First-principles data

Task: estimate the r2SCAN+rVV10 result for RuO4 adsorbed on a full inhibitor layer of (dimethylamino)trimethylsilane (bound by SiMe3(NMe2) → SiC5H14N* + ½ H2; 1.9 per nm²), less one molecule per cell, on bare Ru(0001) (1.57 nm² cell).
Answer: shortest O–Ru distance between the molecule and the surface (O in the molecule, Ru in the surface) 1.94 Å, precursor Ru height above the top non-hydrogen atom of the undisturbed layer -1.8 Å and net molecular charge in the adsorbed state (Bader partitioning) -1.47 e